Calculated properties

crystal; system; method; remark; favoured charge state with the Fermi level at the valence band edge of monoclinic HfO2 [e]; stable charge with the Fermi level at the CBM of monoclinic HfO2 [e]
interstitial Hf near the interface of monoclinic HfO2(001) on amorphous SiO2; 1.1 Å into the amorphous SiO2 from interface 2, bonded to 5 O at charge +4, bonded to 6 O at charge -2; HISS; "one site in one model; shallow levels aren't counted; includes a wider rearrangement of the stack; the defect moves or rebonds away from this site"; 4; -2